Calculated properties

When the reaction Rh(MeCp)(chd)* → Rh(cyclo[C(CH2)CHCHCHCH])(chd)* + H* on Rh(211) (chd: 1,3-cyclohexadiene) is calculated with harmonic transition-state theory on rev-vdW-DF2 (remark: this method missed its lab check on barriers), the log10 of the forward rate constant in s⁻¹ at 200 °C is 9.0, the log10 of the forward rate constant in s⁻¹ at 300 °C is 9.7, the log10 of the forward rate constant in s⁻¹ at 400 °C is 10.1 and the log₁₀ of the surface reaction probability per collision from the gas phase at 300 °C is 0.0.
We ran harmonic transition-state theory on RPBE//rev-vdW-DF2 on the reaction MoF* → Mo* + F* on Mo(110) and found that its log10 of the forward rate constant in s⁻¹ at 200 °C is 5.0, its log10 of the forward rate constant in s⁻¹ at 300 °C is 6.3, its log10 of the forward rate constant in s⁻¹ at 400 °C is 7.3 and its log10 of the reverse rate constant in s⁻¹ at 300 °C, per site at unit coverages is 10.3.
We ran harmonic transition-state theory on optB88-vdW//rev-vdW-DF2 on the reaction Ni(CH3CH(CH3)NCHCHNC(CH3)CH3)(iPr-dad)* → Ni(iPr-dad)* + CH3CH(CH3)NCHCHNC(CH3)CH3* on Ni/Si-terminated NiSi(111) (iPr-dad: 1,4-diisopropyl-1,4-diazabutadiene) (remark: the same calculation in rev-vdW-DF2 missed its lab check on barriers; close to its periodic image, so may depend on the cell's size; the barrier may be far too high, as the path may not begin at the reactant's lowest pose; no saddle was found on the path) and found that its log10 of the forward rate constant in s⁻¹ at 200 °C is 1.9, its log10 of the forward rate constant in s⁻¹ at 300 °C is 3.5 and its log10 of the forward rate constant in s⁻¹ at 400 °C is 4.6.
We ran harmonic transition-state theory on r²SCAN+rVV10//rev-vdW-DF2 on the reaction SiBr* → Br* + Si* on Si-terminated hexagonal MoSi2(10-11) (remark: the same calculation in rev-vdW-DF2 missed its lab check on barriers) and found that its log10 of the forward rate constant in s⁻¹ at 200 °C is 5.4, its log10 of the forward rate constant in s⁻¹ at 300 °C is 6.6 and its log10 of the forward rate constant in s⁻¹ at 400 °C is 7.5.
When the reaction RuCp2* + O* → Ru(cyclo[CCHCHCHCH])(Cp)* + OH* on Ru(0001) precovered with 10.1 O per nm² (periodic surface cell of 1.59 square nanometres) is calculated with harmonic transition-state theory on r²SCAN+rVV10//rev-vdW-DF2 (remark: the same calculation in rev-vdW-DF2 missed its lab check on clean surfaces' barriers; includes a transfer of charge that depends on the cell, and is probably overstated; may be too fast, as any rise to the separated fragments isn't counted), the 200 °C forward rate constant per site at unit coverages, log10(k/s⁻¹) is 1.4, the 300 °C forward rate constant per site at unit coverages, log10(k/s⁻¹) is 3.2 and the 400 °C forward rate constant per site at unit coverages, log10(k/s⁻¹) is 4.5.
When the reaction Mo((CH3)3CN)2(HN(CH3)2)(NH2)* → Mo((CH3)3CN)2(NH2)* + HN(CH3)2* on Mo/N-terminated β-Mo2N(001) is calculated with harmonic transition-state theory on r²SCAN+rVV10//rev-vdW-DF2 (remark: the same calculation in rev-vdW-DF2 missed its lab check on barriers; the program warned about an electronic state; the barrier may be too low, as DFT didn't follow the whole path), the log10 of the forward rate constant in s⁻¹ at 200 °C is 9.8, the log10 of the forward rate constant in s⁻¹ at 300 °C is 10.2, the log10 of the forward rate constant in s⁻¹ at 400 °C is 10.5 and the log10 of the reverse rate constant in s⁻¹ at 300 °C, per site at unit coverages is 4.3.
We ran harmonic transition-state theory on RPBE//rev-vdW-DF2 on the reaction Si2H6* → 2 SiH3* on Si-terminated C54-TiSi2(111) (remark: no saddle, as the path falls straight to the products; the reactant is unbound in this method, so this means little) and found that its log10 of the forward rate constant in s⁻¹ at 200 °C is 4.9, its log10 of the forward rate constant in s⁻¹ at 300 °C is 6.0 and its log10 of the forward rate constant in s⁻¹ at 400 °C is 6.7.
We ran harmonic transition-state theory on r²SCAN+rVV10//rev-vdW-DF2 on the dissociation of COH* into OH* and C* on Ni-terminated δ-Ni2Si(100) (lattice parameters b < a < c) (remark: the same calculation in rev-vdW-DF2 missed its lab check on barriers) and found that its log10 of the forward rate constant in s⁻¹ at 200 °C is 1.8, its log10 of the forward rate constant in s⁻¹ at 300 °C is 3.7, its log10 of the forward rate constant in s⁻¹ at 400 °C is 5.1 and its log10 of the reverse rate constant in s⁻¹ at 300 °C, per site at unit coverages is -1.1.
We ran harmonic transition-state theory on rev-vdW-DF2 on the decomposition of surface-bound CH3NCH2 to surface-bound CH3NCH and hydrogen adatom on Ir(111) (remark: this method missed its lab check on barriers) and found that its log10 of the forward rate constant in s⁻¹ at 200 °C is 7.7, its log10 of the forward rate constant in s⁻¹ at 300 °C is 8.8, its log10 of the forward rate constant in s⁻¹ at 400 °C is 9.5, its log10 of the reverse rate constant in s⁻¹ at 300 °C, per site at unit coverages is 4.6 and its log₁₀ of the surface reaction probability per collision from the gas phase at 300 °C is 0.0.
When the reaction Al(Me-amd)I2* → AlI2* + Me-amd* on Al/Ni-terminated NiAl(110) (Me-amd: N,N'-dimethylacetamidinate) is calculated with harmonic transition-state theory on r²SCAN+rVV10//rev-vdW-DF2 (remark: the same calculation in rev-vdW-DF2 missed its lab check on barriers), the log10 of the forward rate constant in s⁻¹ at 200 °C is 8.9, the log10 of the forward rate constant in s⁻¹ at 300 °C is 9.5, the log10 of the forward rate constant in s⁻¹ at 400 °C is 10.0, the log10 of the reverse rate constant in s⁻¹ at 300 °C, per site at unit coverages is 11.2 and the log₁₀ of the surface reaction probability per collision from the gas phase at 300 °C is 0.0.
We ran harmonic transition-state theory on r²SCAN+rVV10//rev-vdW-DF2 on the decomposition of surface-bound SiBr2CH3 to surface-bound SiBrCH3 and bromine adatom on W(110) (remark: the same calculation in rev-vdW-DF2 missed its lab check on barriers; further bonds break past the saddle) and found that its log10 of the forward rate constant in s⁻¹ at 200 °C is -7.6, its log10 of the forward rate constant in s⁻¹ at 300 °C is -3.9 and its log10 of the forward rate constant in s⁻¹ at 400 °C is -1.3.
When the reaction TaHCp2* → TaH(Cp)* + (Cp)* on Si-terminated TaSi2(10-12) is calculated with harmonic transition-state theory on r²SCAN+rVV10//rev-vdW-DF2 (remark: the same calculation in rev-vdW-DF2 missed its lab check on barriers; the barrier may be far too high, as the path may not begin at the reactant's lowest pose), the log10 of the forward rate constant in s⁻¹ at 200 °C is 3.3, the log10 of the forward rate constant in s⁻¹ at 300 °C is 4.9, the log10 of the forward rate constant in s⁻¹ at 400 °C is 6.1 and the log10 of the reverse rate constant in s⁻¹ at 300 °C, per site at unit coverages is -6.3.